Computed values

GGA-PBEsol run on calcium selenate in I4₁/amd finished: single-crystal elastic constant C33 = 190.5 GPa, single-crystal elastic constant C44 = 35.81 GPa, VRH Poisson's ratio = 0.315, polycrystalline longitudinal sound velocity = 5.502 km/s, speed of sound (shear waves, polycrystal) = 2.860 km/s, elastic-constant Debye temperature T_D = 398.3 K
GGA-PBEsol run on MoNbTa₂P₄ in P3m1 finished: single-crystal elastic constant C33 = 446.3 GPa, single-crystal elastic constant C44 = 204.3 GPa, VRH Poisson's ratio = 0.239, polycrystalline longitudinal sound velocity = 6.559 km/s, speed of sound (shear waves, polycrystal) = 3.841 km/s, elastic-constant Debye temperature T_D = 512.5 K
GGA-PBEsol run on Ag₂MgSbS₄ in I-42m finished: single-crystal elastic constant C33 = 66.10 GPa, single-crystal elastic constant C44 = 11.53 GPa, VRH Poisson's ratio = 0.429, polycrystalline longitudinal sound velocity = 4.043 km/s, speed of sound (shear waves, polycrystal) = 1.423 km/s, elastic-constant Debye temperature T_D = 167.3 K
GGA-PBEsol run on Be₂SrAs₂ in I4/mmm finished: single-crystal elastic constant C33 = 116.8 GPa, single-crystal elastic constant C44 = 20.70 GPa, VRH Poisson's ratio = 0.286, polycrystalline longitudinal sound velocity = 4.847 km/s, speed of sound (shear waves, polycrystal) = 2.655 km/s, elastic-constant Debye temperature T_D = 336.1 K